We ran PBEsol+SOC on TiZnSn [P6_3/mmc] and found that its magnetic moment is 0.3 μ_B/atom.
We ran HISS on CoCuAuNi2 [P4mm] (-0.8% biaxial strain in the (001) plane) and found that its N(E) within ~0.2 eV of EF is 0.282 states/eV per atom, its degree of spin polarisation around EF is -28.74 % and its largest single-site spin moment (m_max) is 2.310 μ_B.
When Ru3Ni3GeSi5 [P4mm] is calculated with PBEsol, the N(E) within ~0.4 eV of EF is 0.446 states/eV per atom, the isotropic shear modulus μ (Hill approximation) is 51.63 GPa, the Young's modulus E in the Hill approximation is 143.0 GPa, the C11 is 236.2 GPa, the C12 is 232.8 GPa and the C13 is 138.6 GPa.
We ran PBEsol on KInTe [Cmcm] and found that its isotropic shear modulus μ (Hill approximation) is 11.56 GPa, its Young's modulus E in the Hill approximation is 29.30 GPa, its Poisson's ratio (Voigt–Reuss–Hill average) is 0.268, its aggregate compressional wave velocity VP is 2.898 km/s, its transverse sound velocity vt of the polycrystalline aggregate is 1.632 km/s and its θD from elastic constants is 163.8 K.
We ran r2SCAN+rVV10 on NbWAl2Rh2 [Imm2] (on the lattice of NbWRu2Rh2) and found that its N(E) within ~0.2 eV of EF is 0.852 states/eV per atom.
When NbAg3 [Fm-3m] is calculated with r2SCAN, the compression modulus is 140 GPa.
When Cs3Au2I [C2/m] (C2/m order) is calculated with r2SCAN (remark: doubtful), the CBM effective mass is 0.98 m_0.
When Ag2HfS2Se [C2/m] is calculated with PBEsol, the volume is 22 Å³/atom.
When Ba2PbMoO6 [C2/m] is calculated with SevenNet-0 (machine-learned potential), the isotropic shear modulus μ (Hill approximation) is 17.87 GPa, the Young's modulus E in the Hill approximation is 50.59 GPa, the Poisson's ratio (Voigt–Reuss–Hill average) is 0.415, the aggregate compressional wave velocity VP is 4.281 km/s, the transverse sound velocity vt of the polycrystalline aggregate is 1.631 km/s and the θD from elastic constants is 215.7 K.
We ran PBEsol on V2Co3Pt [C2] and found that its density is 11.15 g/cc, its average nearest-neighbour interatomic distance is 2.512 Å, its lattice constant a is 4.391 Å, its cell parameter along the b axis is 7.768 Å, its c-axis lattice parameter is 4.373 Å and its conventional unit cell angle β is 108.9 deg.
When V4Mo3Mn [P4/mmm] is calculated with SevenNet-0 (machine-learned potential), the formation energy from the elements is -0.2 eV atom⁻¹.
When YScInN3 [Imm2] (-1.5% uniaxial strain along [001]) is calculated with PBEsol, the lattice constant a is 3.316 Å, the cell parameter along the b axis is 4.719 Å, the c-axis lattice parameter is 9.676 Å, the density is 6.376 g/cc, the average nearest-neighbour interatomic distance is 2.275 Å and the smallest first-neighbour distance of scandium is 2.236 Å.
We ran r2SCAN on ZnY2SiN4 [I-42m] and found that its volume is 14 Å³/atom.
We ran mBEEF on ordered CsPbI0.75Cl2.25 [Pm] (+3% biaxial strain in the (100) plane, other dimensions held) and found that its calculated electronic band gap is 3.0 eV.
When SrNi2SiGe [I4mm] is calculated with TM, the volume is 17 Å³/atom.
When Ir4Fe [R-3m] is calculated with MACE-MPA-0 (machine-learned potential), the lowest optical phonon frequency at Γ (imaginary shown as negative) is 63.58 cm⁻¹.